At the r2SCAN level, Zr2Ni deposited on 4H-SiC (000-1) shows an interface energy of 0.26 J/m2.